Computed values

LDA gives a Cl-on-S substitution (Cl<sub>S</sub>) (next to 2 Mo and 1 Nb) in Mo<sub>3</sub>NbS<sub>3</sub>Se<sub>5</sub> (space group Cm) (on 1 of 6 sublattice sites) (remark: doubtful: it includes the strain energy of another functional's geometry) a substitution energy of -0.6 eV.

rVV10 gives a 2D slab of GaInSe<sub>3</sub> (space group C2/m) (N = 2 layers) a directional harmonic mean hole mass ⟨1/m<sub>h</sub>*⟩⁻¹ of 0.803 m_e.

PBEsol gives the (10-10) surface plane of Rh<sub>5</sub>W (space group P-62m) (film thickness 16.3 Å) a γ<sub>surf</sub> of 3.1 J m⁻².

PBEsol predicts that AgPd7 (space group C2/m) has a V/N of 15 A^3/atom.

SevenNet-l3i5 (machine-learned potential) predicts that AuCu<sub>2</sub>NiSn<sub>2</sub> (space group C2/m) has a G<sub>H</sub> of 18.82 GPa, a Young's modulus E in the Hill approximation of 53.28 GPa, a ν<sub>VRH</sub> of 0.416, a longitudinal sound velocity v<sub>l</sub> (polycrystalline) of 3.566 km/s, a transverse sound velocity v<sub>t</sub> of the polycrystalline aggregate of 1.355 km/s and a Debye temperature from elastic constants of 178.9 K.

PBEsol predicts that CoGe<sub>2</sub>IrLa (space group I-4m2) has a B<sub>0</sub> of 135 GPa.

r2SCANh predicts that AgF<sub>11</sub>FeZr<sub>2</sub> (space group C2/m) (remark: doubtful) has a theoretical largest eigenvalue gap in the neighborhood of the Fermi level of 2.840 eV.

PBEsol gives S substituting for O (next to 1 Zn) in Sr2CoZnO2Se2 (space group Cm) (1 in 8) a total spin moment m<sub>s</sub> of the cell of 0.000 μB and a highest spin moment of any atom of 1.957 μB.